{"formula": "rhombohedral F3 Ir1", "sg": "R3̄c, no. 167", "xc": "rMS-RPBEl", "calculated smallest direct gap [eV]": 1.432}